Simulation summary

formula	symmetry	case	lab value	method	result
Fe6NiGa	Fm-3m	-	-	r2SCAN meta-GGA	largest atomic moment 2.80 μB; magnetisation 2.06 T; size of the spin polarisation at Fermi level 69 %; lead of parallel spins over the best other order 143 meV per magnetic atom
TcTiS2Br2	Imm2	-	-	r2SCAN meta-GGA	net moment 0.0 μB per atom
AlCo2Si2	P-3m1	-	-	DFT-LDA	density 5.69 g/cm³; states at Fermi level 0.28 per eV per atom
perovskite manganese metagermanate	-	-	-	r2SCAN+U	energy of formation -1.9 eV per atom
MgSr2O2Cl2	C2/m	-	-	HSE06 hybrid DFT	theoretical band gap 5.2 eV
Rb2PaTaSe6	P21/c	-	-	r2SCAN+rVV10	volume 30 Å³ per atom
orthorhombic copper germanate	-	-	-	a test of r2SCAN's magnetic order (no splitting calculated)	mean altermagnetic splitting in HSE06 0.000 eV
Co2PtO5	C2/c	-	-	r2SCAN+U	bulk modulus 208 GPa
OsCrSr2O6	Fm-3m	transition: Curie	Curie temperature 725 K (double perovskite)	r2SCAN linear response, Monte Carlo	Curie temperature by linear response 604 K
BeNiHf2	Amm2	-	-	r2SCAN meta-GGA	energy of formation -0.3 eV per atom
TcW3	Fm-3m	-	-	r2SCAN meta-GGA	energy of formation 0.0 eV per atom
Cr3GeN	Pmc21	-	-	r2SCAN meta-GGA	largest atomic moment 2.67 μB; magnetisation 0.00 T; size of the spin polarisation at Fermi level 0.0 %; lead of parallel spins over the best other order -155 meV per magnetic atom